molybdenum titanium carbide MoTiC2 (No. 187); r²SCAN; mean atomic volume: 12 Å³ per atom
GeSi2N4 (R3m); PW91; calculated band gap Eg: 2.7 eV